{"compound": "cubic boron nitride", "space_group": "No. 216", "system": "iron in an interstitial position (Fe_i), net charge: +1, unpaired electrons: 1, free-carrier scattering omitted", "method": "HSE06 (partly with r2SCAN force constants) + T-matrix and Boltzmann transport", "remark": "the same calculation in r2SCAN missed its lab check on dopants that give free carriers; the defect's scattering is probably a little low; leaves out scattering by the defect's spin or reorientation; from a small supercell, whose images affect the defect strongly; rough, as a distortion around the defect is nearly unstable", "lattice thermal conductivity at 300 K (1e17 defects/cm³) [W/(m K)]": 896, "lattice thermal conductivity at 300 K (1e18 defects/cm³) [W/(m K)]": 831, "lattice thermal conductivity at 300 K (1e19 defects/cm³) [W/(m K)]": 558, "lattice thermal conductivity at 300 K (1e20 defects/cm³) [W/(m K)]": 201}
{"compound": "(101)-oriented alpha-cristobalite SiO2 with 4.9 Q3 Si-OH surface sites per nm²", "system": "band of the rock of CH3 bonded to N (mixed with the antisymmetric deformation of CH3 bonded to N; the highest in wavenumber of 3 such; 3 modes per cell) at the reacting site after the step O-H* + HfCp(NMe2)3 → O-Hf(NMe2)3* + CpH, 1.6 nm² surface cell", "method": "rev-vdW-DF2", "remark": "such values missed their lab check in r2SCAN+rVV10; the product may have lower forms", "harmonic wavenumber (intensity-weighted mean) [cm-1]": 1232}
{"compound": "HfZrO4", "space_group": "Pc", "system": "C on O's site next to Ta on Hf's site, polar orthorhombic phase, Hf and Zr in alternate (001) planes, charge 0, spin 1/2, on the O site with 2 Hf and 1 Zr at a mean 2.11 Å, about C1 symmetry, nucleus: O with 1 Hf at 2.05 Å, 1 Ta at 2.11 Å and 1 Zr at 2.19 Å, 2.69 Å from the atom with the most spin", "method": "PBEsol on HSE06 geometries", "remark": "this charge is never the stable one", "isotropic ¹⁷O hyperfine coupling a [MHz]": -7.67, "axial ¹⁷O hyperfine coupling b (A∥ = a + 2b) [MHz]": -7.70, "quadrupole coupling eQVzz/h of ¹⁷O [MHz]": 1.70, "net spin on the atom (in its Voronoi cell) [electrons]": 0.049}
{"compound": "gas-phase proton-transfer ligand exchange between MoO2Br2 and CH3C(O)OH forming MoO2(CH3C(O)O)Br + HBr", "method": "PW6B95-D3(BJ)//ωB97X-D3(BJ)", "remark": "the same calculation in ωB97M-V missed its lab check on activation energies", "activation enthalpy at 298 K (from separated reactants, singlet path) [kJ/mol]": 31.7}
{"compound": "orthorhombic dinickel silicide", "space_group": "No. 62", "system": "scandium diffusing by the vacancy mechanism, substitutional on the Ni site, paired with a Ni vacancy, b < a < c setting, chemical potentials limited by the elemental phases or spontaneous vacancy formation, competing compounds neglected", "method": "DFT (r2SCAN)", "remark": "this method missed its lab check; diffusion in real samples may be far faster", "activation energy of diffusion with equilibrium vacancies (Ni-rich) [eV]": 2.72, "activation energy of diffusion with equilibrium vacancies (Si-rich) [eV]": 1.93}
{"compound": "SiO2 on Si0.75Ge0.25(001) strained to Si", "system": "Si dangling bond (backed by two Si and one Ge, a model of the Pb1 centre) near the interface, 1.0 Å into the Si0.75Ge0.25 from interface 1, total charge 0, reaction: Si-F + H2O → Si-OH + HF", "method": "r2SCAN+rVV10", "remark": "one path at one site in one model; a higher saddle may be missing; not checked against measurements", "forward barrier [eV]": 1.38, "reverse barrier [eV]": 1.00}
{"compound": "HI* decomposition into H* and I* on the Si-terminated (112) surface of the tetragonal polymorph of MoSi2 precovered with 6.5 I atoms per nm²", "system": "supercell area of 1.24 nm²", "method": "RPBE//rev-vdW-DF2", "remark": "the surface itself rearranges; the layer rearranges into a lower form than its reference; the layer rearranges into a higher form than its reference, and a lower one may exist; the layer has a lower arrangement that the search missed", "reverse activation barrier from the separately adsorbed products [eV]": 0.75}
{"compound": "zinc telluride", "system": "vacancy–hydrogen defect pair (V_Zn–H_i), defect charge -1, point group C3v", "method": "HSE06 at r2SCAN's lattice", "bond length H-Te (at the defect, 64-site cell, one k-point) [Å]": 1.669}
{"compound": "orthorhombic palladium monosilicide", "space_group": "No. 62", "system": "free-standing (010) nanofilm (thickness 0.86 nm), at 300 K, for charge transport in the [100] direction in a slab of 5 atomic planes", "method": "RPBE on rescaled r2SCAN geometries", "remark": "not checked against measurements", "ballistic conductance per width (Fermi level shifted by -0.2 eV) [G₀/nm]": 5.82, "ballistic conductance per width (Fermi level shifted by -0.1 eV) [G₀/nm]": 5.91, "ballistic conductance per width (Fermi level shifted by +0.1 eV) [G₀/nm]": 5.01, "ballistic conductance per width (Fermi level shifted by +0.2 eV) [G₀/nm]": 4.06}
{"compound": "zircon-type hafnium(IV) silicate", "system": "silicon–titanium defect pair (Si_Hf–Ti_Hf), charge -1, spin 1/2, about Cs symmetry, nucleus: Si with 4 O at 1.62 to 1.63 Å, 3.41 Å from the atom with the most spin", "method": "hybrid DFT (HSE06)", "remark": "the isotropic part lacks core polarization", "isotropic ²⁹Si hyperfine coupling a [MHz]": -6.15, "axial ²⁹Si hyperfine coupling b (A∥ = a + 2b) [MHz]": -0.73}
{"compound": "hexagonal lanthanum sesquioxide", "space_group": "No. 164", "system": "nitrogen–nitrogen defect pair (N_O–N_O), charge +4, at a 4-fold site of O, Ci but nearly C2h symmetry, local vibrational mode: the only one, mainly a stretch of N-N", "method": "RPBE at r2SCAN's lattice", "remark": "its lab check passed, but had no case like this", "harmonic wavenumber [cm-1]": 2154}
{"compound": "hydrogen interstitial (H_i) in amorphous Sn-Zn oxide with Sn:Zn = 1:2", "system": "averaged over samples, Fermi level at EC, chemical potential from ½H2", "method": "HISS", "remark": "a learned potential made the glass; not checked against measurements", "formation energy at the most stable site (charge +1) [eV]": -0.83, "formation energy at the most stable site (charge -1, counting only the hydride at -1) [eV]": 0.08}
{"compound": "an extra O atom in amorphous Ti38B25N37", "system": "in one cell, at the most stable site, with nearby atoms Ti 1.98, Ti 2.00, Ti 2.04, Ti 2.15 Å away", "method": "DFT (r2SCAN)", "remark": "a most stable site has a host atom moved to another place, and a lower one may have been missed; a learned potential made the glass", "vibrational frequency of O in the fixed host (lowest of three modes) [cm⁻¹]": 345, "vibrational frequency of O in the fixed host (middle of three modes) [cm⁻¹]": 457, "vibrational frequency of O in the fixed host (highest of three modes) [cm⁻¹]": 515}
{"compound": "a-InGaO (In:Ga = 1:2)", "system": "O atom (neighbours Ga at 1.89 Å (which has 5 O), Ga at 2.07 Å (5 O), In at 2.09 Å (5 O), In at 2.22 Å (6 O); 3.97 Å from the defect) at an O vacancy (charge +2; the missing O was bonded to 2 In and 1 Ga; nearest metals Ga at 2.1 Å, In at 2.4 Å, In at 2.7 Å, Ga at 3.0 Å and Ga at 3.4 Å)", "method": "r2SCAN with a full core hole", "remark": "such values missed their lab check; a learned potential made the glass", "shift of the onset of the O K-edge absorption (relative to the same atom without the defect) [eV]": 0.57, "shift of the centroid of the O K-edge absorption (relative to the same atom without the defect) [eV]": 0.47}
{"compound": "aqueous reaction of the HF2⁻ ion with B(OH)2-OSi(OH)3 (a model cluster for borosilicate glass) that breaks the B–O bond", "system": "2 additional explicit water molecules, 1 M etchant, associative mechanism", "method": "ωB97M-V/SMD//B3LYP-D4", "remark": "this method missed its lab check", "Gibbs energy barrier at 25 °C (largest rise from the reactants or any minimum reached first) [kJ/mol]": 44.7, "log10 of the Eyring rate per bond in s⁻¹ (25 °C, 1 mol/L of etchant)": 5.0, "log10 of the second-order Eyring rate constant per bond in L mol⁻¹ s⁻¹ (25 °C, dilute limit)": 5.0}
{"compound": "gas-phase abstraction Al(CH3CH(CH3)O)(CH3)2 + O -> Al(CH3C(CH3)O)(CH3)2 + OH", "method": "transition-state theory with Eckart tunneling on r2SCAN-D4//ωB97X-D3(BJ)", "remark": "in ωB97M-V at 300 °C it's limited by collisions, so only an upper bound; overstated, as the saddle lies below the reactants; the pair may be trapped as a complex", "log10 of the rate constant in cm³ molecule⁻¹ s⁻¹ (100 °C, high-pressure limit)": -9.2, "log10 of the rate constant in cm³ molecule⁻¹ s⁻¹ (200 °C, high-pressure limit)": -9.2, "log10 of the rate constant in cm³ molecule⁻¹ s⁻¹ (300 °C, high-pressure limit)": -9.1, "log10 of the rate constant in cm³ molecule⁻¹ s⁻¹ (400 °C, high-pressure limit)": -9.1}
{"compound": "amorphous In-Ga-Zn oxide (In:Ga:Zn = 2:3:1)", "system": "In atom (neighbours O at 1.99, 2.09, 2.13, 2.32 and 2.36 Å; nearest metal Zn at 3.10 Å; 4.96 Å from the defect) at an O vacancy with one H 2.3 Å away (charge 0; as H on metal; the missing O was bonded to 2 Ga and 1 Zn; the metals nearest to the vacant site are Ga at 1.6 Å, Zn at 2.6 Å, Ga at 2.9 Å, Zn at 3.4 Å and Ga at 3.4 Å)", "method": "DFT (r2SCAN)", "remark": "not checked against measurements; a learned potential made the glass; this method's Ga and In couplings were 30 to 70% too small in two measured radicals; the isotropic part lacks core polarization; this form is never the stable one in HSE06", "isotropic ¹¹⁵In hyperfine coupling [MHz]": 27.5, "principal ¹¹⁵In hyperfine value (smallest in size) [MHz]": 27.2, "principal ¹¹⁵In hyperfine value (middle in size) [MHz]": 27.5, "principal ¹¹⁵In hyperfine value (largest in size) [MHz]": 27.8}
{"compound": "luzonite Ga3AlAs4", "space_group": "P-43m", "system": "Ta on Al's site, an ordered alloy", "method": "hybrid DFT (HSE06)", "lowest stable charge [e]": 0.00}
{"compound": "beta-gallium sesquioxide", "space_group": "No. 12", "system": "fluorine–lithium defect pair (F_O–Li_Ga), charge -1, on the O site with 3 Ga at 1.84 to 1.94 Å and the Ga site with 4 O at 1.84 to 1.87 Å, atom: O with 2 Ga at 1.78 to 1.84 Å and 1 Li at 1.84 Å, 1.8 Å from the defect", "method": "PBEsol ΔSCF on r2SCAN geometries", "remark": "such values missed their lab check", "core-level O 1s binding-energy shift (relative to the same site in the perfect crystal) [eV]": -1.62, "core-level O 1s binding-energy shift (relative to the mean over O's sites in the perfect crystal) [eV]": -1.51}
{"compound": "amorphous phase of In-Ga-Zn-O with 1:4:1 cation stoichiometry", "system": "O atom (bonded to 3 Ga at 1.84 to 1.90 Å), quenched sample no. 8, free of defects", "method": "HSE06 on r2SCAN geometries", "remark": "such values missed their lab check; a learned potential made the glass", "quadrupole coupling C_Q of ¹⁷O [MHz]": 6.40}
{"compound": "C2/m β-Ga2O3 with 1.67% Pb substitution on the Ga sublattice (6.3×10²⁰ dopants/cm³)", "system": "periodically repeated neutral dopants, site with 6 O neighbors and point symmetry m, r2SCAN lattice constants of the pristine host, no SOC", "method": "DFT (r2SCAN)", "remark": "not checked against measurements; another form is close in energy, and other methods may prefer it", "calculated mean energy of the majority-spin Pb s level in the gap (above the valence band edge) [eV]": 2.17, "calculated bottom of the majority-spin Pb s level in the gap (above the valence band edge) [eV]": 2.05, "calculated top of the majority-spin Pb s level in the gap (above the valence band edge) [eV]": 2.20, "filling of the majority-spin Pb s level in the gap [%]": 100, "share on Pb of the majority-spin Pb s level in the gap [%]": 37}
{"compound": "single Ga atom on freestanding 1H-MoTe2 monolayer with one Te vacancy in the top Te layer", "system": "adsorption from the upper side, 62 sheet atoms per supercell", "method": "r2SCAN+rVV10", "highest filled level relative to the vacuum (on the atom's side) [eV]": -5.01, "lowest empty level relative to the vacuum (on the atom's side) [eV]": -4.57}
{"compound": "orthorhombic molybdenum hemicarbide", "space_group": "No. 60", "system": "Fe solute, element-rich limits at μi = μi(pure element) or where a vacancy formation energy reaches zero, other compounds neglected", "method": "optB86b-vdW on r2SCAN geometries", "remark": "not checked against measurements", "equilibrium activation energy of diffusion as an interstitial, from its most stable site (Mo-rich) [eV]": 3.44, "equilibrium activation energy of diffusion as an interstitial, from its most stable site (C-rich) [eV]": 3.72}
{"compound": "the reaction AlHF* → AlH* + F* on Pt(111)", "method": "r2SCAN+rVV10//rev-vdW-DF2", "remark": "the same calculation in rev-vdW-DF2 missed its lab check; the saddle has no imaginary mode on a rigid slab", "activation barrier from the adsorbed reactant [eV]": 1.48}
{"compound": "Ge (Fd-3m) doped with 1.56 at.% substitutional Cd (6.8×10²⁰ cm⁻³)", "system": "non-SOC calculation, ordered array of neutral impurities, host at its undoped r2SCAN lattice constants, conduction band edge defined at L", "method": "HSE06 on r2SCAN geometries", "remark": "not checked against measurements", "Fermi level below the valence band edge (undoped host with as many holes in rigid bands) [eV]": 0.489, "density of states at the Fermi level (undoped host with as many holes in rigid bands) [per eV per cm³]": 4.7e+21}
{"compound": "amorphous phase of In-Ga-Zn-O with 3:1:1 cation stoichiometry", "system": "O atom (bonded to 3 In and 1 Zn; 3.91 Å from the defect) at an O vacancy holding one H (charge -1; as H on metal; the missing O was bonded to 2 In and 2 Zn; nearest metals Zn at 1.7 Å, In at 1.9 Å, Zn at 2.2 Å, In at 2.4 Å and Zn at 3.3 Å)", "method": "DFT (r2SCAN)", "remark": "not checked against measurements; a learned potential made the glass; it may ionize in a larger cell; metals trap two of the electrons, and in HSE06 such forms are almost never as stable as charge +1; without the cell's charged background, about 0.2 eV higher per unit of positive charge; with the core hole its sign may differ", "initial-state O 1s binding-energy shift (relative to its element's mean in the defect-free film) [eV]": 0.44, "initial-state O 1s binding-energy shift (relative to the same atom without the defect) [eV]": -0.01}
{"compound": "a-InZnO (In:Zn = 2:1)", "system": "In atom (bonded to 5 O at 2.04 to 2.32 Å), quenched sample no. 7, free of defects", "method": "DFT (r2SCAN)", "remark": "such values missed their lab check, which had only other elements; a learned potential made the glass", "quadrupole coupling C_Q of ¹¹⁵In [MHz]": 268, "field-gradient asymmetry η": 0.78}
{"compound": "B diffusion along the Σ3(112)[1-10] symmetric tilt GB in bcc W", "method": "DFT (r2SCAN)", "remark": "this method missed its lab check", "energy of the substitutional B above the most stable state of B there [eV]": 1.55}
{"compound": "reaction SiH3N(CH3)2* → N(CH3)2* + SiH3* on Si-terminated IrSi(011) (axes b < a < c) precovered with 7.6 Cl per nm²", "system": "supercell area of 1.57 nm²", "method": "harmonic transition-state theory on r2SCAN+rVV10//rev-vdW-DF2", "remark": "the same calculation in rev-vdW-DF2 missed its lab check on clean surfaces' barriers; it may split as it lands; the layer rearranges into a higher form than its reference, and a lower one may exist; may be too fast, as any rise to the separated fragments isn't counted", "log10 of the forward rate constant in s⁻¹ (200 °C)": -10.7, "log10 of the forward rate constant in s⁻¹ (300 °C)": -7.1, "log10 of the forward rate constant in s⁻¹ (400 °C)": -4.6}
{"compound": "the reaction SiH3CH3* → SiH2CH3* + H* on Si-terminated Mo3Si(110) precovered with 7.4 CH3 per nm²", "system": "1.35 nm² cell", "method": "rev-vdW-DF2", "remark": "the layer has a lower arrangement that the search missed; the layer rearranges into a higher form than its reference, and a lower one may exist", "Si-H distance in the transition state (breaking bond) [Å]": 2.89, "magnitude of the transition state's imaginary frequency (rigid slab) [cm-1]": 414, "net Bader charge on the adsorbate in the transition state [e]": -0.97, "zero-point correction to the forward barrier [eV]": -0.04}
{"compound": "SiH3SiH2SiH2* on NbSi2(10-12) (Si-terminated) with 5.2 I per nm² pre-adsorbed", "system": "supercell area of 1.53 nm²", "method": "rev-vdW-DF2", "remark": "the layer rearranges into a higher form than its reference, and a lower one may exist", "net Bader charge on the adsorbate [e]": -0.11, "work function change on adsorption [eV]": 0.08, "highest harmonic wavenumber of the adsorbate [cm-1]": 2174}
{"compound": "gaseous SnH2Cl2", "system": "name: dichlorodihydridotin", "method": "G0W0@ωB97X-D3(BJ)//ωB97X-D3(BJ)", "remark": "not checked against measurements", "binding energy of occupied level 8 (counted from the highest, with levels of like energy grouped) [eV]": 24.7, "binding energy of occupied level 9 (counted from the highest, with levels of like energy grouped) [eV]": 25.2}